{"compound": "Pd4ZrCa3 (1 1 0)", "space_group": "P4/mmm", "system": "thickness t = 9.6 Å", "method": "HISS", "work function [eV]": 3.2}
{"compound": "VHfCr2N4", "space_group": "R3m", "method": "PET-OMat-S (machine-learned potential)", "lowest optical phonon at the zone centre (negative if imaginary) [cm⁻¹]": 85.96}
{"compound": "PbCa2Br6 (10-10)", "space_group": "P-31m", "system": "thickness t = 12.6 Å", "method": "r2SCAN", "ionization potential [eV]": 6.7}
{"compound": "AgCu9", "space_group": "C2/m", "method": "PBEsol", "remark": "without LO-TO splitting", "highest zone-center phonon frequency [cm⁻¹]": 249}
{"compound": "SnGe2Si3N8", "space_group": "R-3m", "system": "neutral Sn-on-Si antisite, 28-atom cell", "method": "r2SCAN", "mean outward shift of the defect site's first shell of neighbours [Å]": 0.148, "largest shift of a host atom [Å]": 0.170}
{"compound": "Al2PtCo2Mo3", "space_group": "Pm", "system": "neutral v_Mo center (site 3 of 3), 32-atom supercell", "method": "r2SCAN", "spin polarisation near the Fermi level [%]": -9.96, "largest spin moment on one atom [μB]": 1.958}
{"compound": "NbTa4Ti2 (0 1 0)", "space_group": "P-1", "system": "thickness t = 12.2 Å", "method": "r2SCAN", "density of states within about 0.2 eV of the Fermi level [states/eV per atom]": 1.312}
{"compound": "AlCo2Zr (1 1 0)", "space_group": "Fm-3m", "system": "thickness t = 10.6 Å", "method": "HSE12s", "remark": "doubtful", "density of states within about 0.2 eV of the Fermi level [states/eV per atom]": 0.436}
{"compound": "Pb2Lu (1 0 0)", "space_group": "I4/mmm", "system": "thickness t = 11.5 Å", "method": "vdW-DF2", "density of states within about 0.2 eV of the Fermi level [states/eV per atom]": 0.919}
{"compound": "Fe4Pt2Pd5Ni5", "space_group": "Cm", "method": "OFR2", "remark": "doubtful: it includes the strain energy of another functional's geometry", "formation energy [eV per atom]": -0.1}
{"compound": "Sn4GeTe5", "space_group": "I4", "method": "rMGGAC", "calculated smallest direct gap [eV]": 0.653}
{"compound": "Mo2SSeTe2", "space_group": "P1", "system": "P substituting for Se, 1 in 6", "method": "r2SCAN+rVV10", "lattice constant a [Å]": 3.398, "lattice constant b [Å]": 5.856, "lattice constant c [Å]": 7.105, "mean distance from the doped site to its 3 nearest neighbours [Å]": 2.418, "change in volume per atom [%]": -1.417}